Calculated properties

With r2SCAN+SOC, we obtain for SrCa2Bi2 [P-3m1] (remark: doubtful) an effective mass of electrons of 0.59 m_e.

Calculations on SrSe3 [Pc, monoclinic] with DFT (r2SCAN) (remark: doubtful) yield an effective mass of electrons of 0.39 m_e.

With HISS, we obtain for Cd4Hg2S3Se3 [Cm, monoclinic] an effective mass of electrons of 0.13 m_e.

Calculations on BaPdBi2O6 [R3, rhombohedral] with DFT (PBEsol) yield an effective mass of electrons of 1.59 m_e.

Calculations on CaSnPbTe3 [Imm2] with r2SCAN+SOC yield an effective mass of electrons of 0.13 m_e.

Calculations on Cd3SnSe4 [I-42m, tetragonal] with TASK yield an effective mass of electrons of 0.63 m_e.

Calculations on Al5P2As3 [I-4m2, tetragonal] with DFT (PBEsol) (remark: doubtful) yield an effective mass of electrons of 0.32 m_e.

With DFT (PBEsol), we obtain for Na2K3Br5 [C2/m, monoclinic] an effective mass of electrons of 0.35 m_e.

Calculations on Al4NAs2Sb [I-4, tetragonal] with DFT (r2SCAN) yield an effective mass of electrons of 0.16 m_e.

Calculations on CdAlPSe [R3m] with DFT (r2SCAN) yield an effective mass of electrons of 0.15 m_e.

With DFT-LDA, we obtain for Be2Mg2SeTe3 [P-4m2, tetragonal] an effective mass of electrons of 0.31 m_e.

With DFT (PBEsol), we obtain for K2HgBr3Cl [Cm] an effective mass of electrons of 0.35 m_e.

Calculations on FrSr2F5 [I4/mmm, tetragonal] with DFT (r2SCAN) yield an effective mass of electrons of 0.48 m_e.

With TM, we obtain for Mg2ZrO4 [C2/m, monoclinic] an effective mass of electrons of 0.67 m_e.

Calculations on CsHg2GaSe4 [I222, orthorhombic] with DFT-LDA yield an effective mass of electrons of 0.21 m_e.

Calculations on AlB5Sb5As [Pm, monoclinic] with MGGAC yield an effective mass of electrons of 0.32 m_e.